{"formula": "monoclinic CdB2O4", "sg": "C2/c", "xc": "r²SCAN", "shear modulus [GPa]": 30, "Young's modulus E [GPa]": 82}
{"formula": "orthorhombic Na2S3", "sg": "Cmc21", "xc": "r²SCAN+rVV10", "shear modulus [GPa]": 15, "Young's modulus E [GPa]": 38}